Computed values

HSE06 gives a neutral Al vacancy (VAl) in AlTi2 (I4/mmm) (27-atom cell) a density of states within about 0.4 eV of the Fermi level of 0.404 states/eV per atom. HSE06 gives Cr4FeMgO8 (Imm2) a largest spin moment on one atom of 3.406 μB. PBEsol gives CuPdZrMg(110) (F-43m) (13.6 Å film) a surface energy of 1.52 J/m2. LDA predicts that NiLaSiN (P4/nmm) has a density of states within about 0.4 eV of the Fermi level of 0.463 states/eV per atom. PBEsol gives a neutral Ga-on-Si antisite in Fe3GaSi2 (P6/mmm) (36-atom cell, from the pure elements) a defect formation energy of 0.72 eV. HSE12s predicts that a P-for-N substitution (PN) (site 2 of 3) in Ti8N4O (P-4m2) (1 in 8) has a density of states within about 0.4 eV of the Fermi level of 0.447 states/eV per atom. PET-OMat-S (machine-learned potential) gives an Ag-for-Pd substitution (AgPd) (11-fold site) in Pd4BaB (Pnma) (1 in 16) a substitution energy of 0.51 eV. r2SCAN+D3(BJ) gives a Mg-for-Ta substitution (MgTa) in 2H-tantalum diselenide (1 in 8) (remark: doubtful: the cells may differ in a second way, such as a distortion that only some of them made, so their differences needn't come from the stated change) a density of states within about 0.4 eV of the Fermi level of 0.517 states/eV per atom. r²SCAN gives a neutral Zr vacancy (VZr) (site 1 of 2) in TiZrN2 (P-3m1) (48-atom cell, from the pure elements) a defect formation energy of 2.70 eV. r²SCAN predicts that MgLaNi2Si2 (P-3m1) has a lattice constant a of 4.096 Å, a lattice constant c of 7.001 Å, a density of 5.497 g/cm³, a mean distance to the nearest neighbour of 2.553 Å and a shortest distance between two atoms of 2.401 Å. LDA predicts that SnCo2Zr2(100) (P4/mbm) (10.6 Å film) has a density of states within about 0.2 eV of the Fermi level of 0.736 states/eV per atom. PET-OMat-S (machine-learned potential) predicts that Rh2Ba8AsP (P-1) has a transverse speed of sound in a polycrystal of 1.611 km/s and an elastic Debye temperature of 145.1 K. HISS predicts that a neutral Ni vacancy (VNi) (next to 10 Ni and 2 Zn) in ZnNi7 (Fm-3m) (32-atom cell) (remark: doubtful: the cells may be in different spin or electronic states, so their differences needn't come from the stated change) has a net spin moment of the cell of 21.4 μB and a largest spin moment on one atom of 0.930 μB. HISS predicts that the (100) surface of SnGeSSe (Pmmn) (4.0 Å film) has an ionization energy of 5.43 eV. PBEsol predicts that Cd4ZnS4Se (Imm2) has a volume of 24.1 Å³/atom. HSE06 predicts that GaIr3Hf3Ge2 (P-62m) has a calculated band gap of 0.00 eV.